Calculated properties

BaRh2Si9 [C2/c] by DFT-r2SCAN → electron density of states mass 1.2 m_e, effective density of conduction states at 300 K 3.4e+19 per cm³, distance to the next conduction band 0.67 eV, hole mass 0.39 m_e, hole density of states mass 0.89 m_e, effective density of valence states at 300 K 2.1e+19 per cm³
Li8GeO6 [No. 185] by DFT-r2SCAN → electron density of states mass 0.63 m_e, effective density of conduction states at 300 K 1.2e+19 per cm³, distance to the next conduction band 0.85 eV, hole mass 6.7 m_e, hole density of states mass 11 m_e, effective density of valence states at 300 K 8.7e+20 per cm³
Cr2NbP [No. 63] by DFT-r2SCAN → states at the Fermi level 0.55 per eV per atom
Pb2AgHCl6 [No. 14] by r2SCAN+rVV10 → electrons per atom (filled shells, Ag 4d) 9.9, band centre from the valence band top (filled shells, Ag 4d) -1.67 eV, electrons per atom (filled shells, Pb 6s) 2.0, band centre from the valence band top (filled shells, Pb 6s) -6.42 eV, electrons per atom (filled shells, Pb 6p) 1.2, electrons per atom (filled shells, H 1s) 0.5
Ni3Al2B2 [Cmmm] by DFT-r2SCAN → quadrupole coupling size (B) 0.902 MHz, highest NQR line (B) 0.469 MHz
Zn11CoSr [No. 12] by DFT-r2SCAN → quadrupole coupling size (Co) 26.2 MHz, highest NQR line (Co) 5.61 MHz
PtNi2Cr [No. 123] by DFT-r2SCAN → formation energy -0.16 eV/atom
Al(OH)2Cl·2H2O [No. 15] by r2SCAN+rVV10 → mean Bader basin volume (Al) 3.1 Å³, mean Bader basin volume (O) 16.3 Å³, mean Bader basin volume (H) 2.1 Å³, mean Bader basin volume (Cl) 34.4 Å³